At the PET-MAD-S 1.6 (machine-learned potential) level, Ta2Al (P-62m) shows an E_f of 0.0 eV atom⁻¹. Experimentally, Ta2Al (P42/mnm) has a formation enthalpy of -34.2 kJ/mol (298 K, Knudsen effusion mass spectrometry).
According to PBEsol+U+SOC, NdPdGa6 (P4/mmm) has a N(E) within ~0.2 eV of E_F of 0.289 states/eV per atom, a largest local spin magnetic moment μ_spin of 2.867 Bohr magnetons and a largest orbital moment magnitude on any atom of 2.879 Bohr magnetons.
At the DFT (PBEsol) level, LT-TiPtGe (remark: doubtful) shows an average high-frequency dielectric constant of 19.17 and a static refractive index n(0) averaged over directions of 4.378.
At the DFT (r2SCAN) level, Mg2SiSe4 (I-42m) shows a mass per unit volume of 3.441 g/cm³, a mean nearest-neighbour distance of 2.364 Å, a lattice parameter along the a axis of 6.161 Å, a c-axis lattice parameter of 9.982 Å and a mean distance between the silicon site and the 4 closest atoms of 2.277 Å.
According to DFT (LDA), InGaB2Sb4 (Amm2) has a mean atomic volume of 24 A^3/atom.
At the HSE06+BSE level, MnSiO3 (R-3) (biaxial ε_∥ = +1.6%, (0001) plane) shows an E_B of the lowest-lying direct exciton of 1.116 eV, an E_X (lowest bright state) of 4.051 eV and a BSE refractive index at 589 nm of 1.884. In the lab, unstrained MnSiO3 (rhodonite, P-1) shows a refractive index of 1.72 (single crystal, at 589 nm, mean of the principal indices).
At the hybrid DFT (HSE06) level, BaCaBeSb2 (Cmc2_1) (P = 1.5 GPa) shows a calculated VBM–CBM gap of 0.6 eV.
According to DFT (LDA), K2OsZnC6N6 (Fm-3m) has a calculated VBM–CBM gap of 3.3 eV.
According to rVV10, CrCu3 (Pm-3m) (remark: not the ground state) has a calculated VBM–CBM gap of 0.0 eV.
According to DFT (r2SCAN), Ca4NPTe (Cmcm) has a mass per unit volume of 3.270 g/cm³, a mean nearest-neighbour distance of 2.582 Å, a lattice parameter along the a axis of 6.624 Å, a b of 15.37 Å, a c-axis lattice parameter of 6.640 Å and a mean distance between the phosphorus site and the 9 closest atoms of 3.212 Å.
According to DFT (LDA), LaAgAu3 (Imm2) has a N(E) within ~0.4 eV of E_F of 0.400 states/eV per atom.
According to DFT (r2SCAN), Ta3Co (P4/mmm) has a lowest zone-center optical phonon frequency (negative if imaginary) of 101.7 cm⁻¹.